{"compound": "orthorhombic Ca4PtSn3", "space_group": "Pmm2, #25", "method": "r²SCAN", "electronic density of states N(EF) with SO coupling [per eV per atom]": 0.54}
{"compound": "SrAg2RuF8", "space_group": "P2/m", "method": "r²SCAN", "electron effective mass me* along the c direction [m_e]": 22}
{"compound": "tetragonal CdNpMoO6", "space_group": "P4_2nm, #102", "method": "r2SCAN+U", "distance between the nearest molybdenum and oxygen atoms [angstrom]": 1.99, "distance between the nearest neptunium and oxygen atoms [angstrom]": 2.05, "distance between the nearest cadmium and oxygen atoms [angstrom]": 2.21}
{"compound": "HfPt4Zn2In", "space_group": "P4/mmm", "method": "r²SCAN", "ΔHf [eV per atom]": -0.74}
{"compound": "monoclinic LaScTcO6", "space_group": "C2, #5", "method": "HSE06", "calculated direct band gap [eV]": 1.67}
{"compound": "orthorhombic Hf4AgIn", "space_group": "Cmmm, #65", "method": "r²SCAN", "Hf 5d PDOS at EF (states/eV/Hf atom)": 0.77, "Ag 4d PDOS at EF (states/eV/Ag atom)": 0.057, "In 5s PDOS at EF (states/eV/In atom)": 0.021, "In 5p PDOS at EF (states/eV/In atom)": 0.54}
{"compound": "orthorhombic TaRhCu", "space_group": "Imm2, #44", "method": "r²SCAN", "G-modulus [GPa]": 76.5, "modulus of elasticity [GPa]": 206, "lateral contraction ratio ν": 0.35, "mass density [g/cm3]": 13.4, "bulk modulus (K) [GPa]": 227, "elastic anisotropy index Aᵁ": 2.2}
{"compound": "rhombohedral La2Ni5Zn2", "space_group": "R-3m, #166", "method": "r²SCAN", "intensity reflection coefficient at 450 nm [%]": 54, "intensity reflection coefficient at 550 nm [%]": 57, "intensity reflection coefficient at 633 nm [%]": 62, "intensity reflection coefficient at 650 nm [%]": 63}
{"compound": "orthorhombic TaPd2Au", "space_group": "Pmmm, #47", "method": "r²SCAN", "first-neighbor distance r(Pd–Pd) [angstrom]": 2.76, "distance between the nearest tantalum and palladium atoms [angstrom]": 2.79, "distance between the nearest palladium and gold atoms [angstrom]": 2.83}
{"compound": "monoclinic Zr3Au4Zn2", "space_group": "C2/m, #12", "method": "r²SCAN", "compression modulus [GPa]": 138}
{"compound": "triclinic C10H17N3PbS2", "space_group": "P-1, #2", "method": "r2SCAN+rVV10 shifted to the HSE06 gap", "direct absorption edge (α = 1 μm⁻¹) [eV]": 2.90, "calculated E_onset − Eg [eV]": 0.01, "direct absorption edge (α = 10 μm⁻¹) [eV]": 3.24, "optical absorption coefficient for vertical transitions at a wavelength of 589 nm [per μm]": 0.00, "ideal PCE at 0.5 μm absorber thickness (direct transitions only) [%]": 5.7}
{"compound": "BaGeWO6", "space_group": "P-31c", "method": "r²SCAN", "5p orbital population per Ba atom (occupied states)": 5.9, "centroid of the occupied Ba 5p PDOS (E_VBM = 0) [eV]": -9.87, "4s orbital population per Ge atom (occupied states)": 0.6, "centroid of the occupied Ge 4s PDOS (E_VBM = 0) [eV]": -6.80, "4p orbital population per Ge atom (occupied states)": 0.9, "centroid of the occupied Ge 4p PDOS (E_VBM = 0) [eV]": -4.23}